{"formula": "KCmSiS4", "sg": "P21", "xc": "r2SCAN+rVV10", "volume [Å^3/atom]": 24.6}
{"formula": "Fe6O5F7", "sg": "P1", "xc": "r2SCAN+U", "volume [Å^3/atom]": 11.2}